First-principles data

r²SCAN+rVV10 predicts that rhombohedral MgIn2As2 (#166) has a bulk modulus B0 of 57 GPa.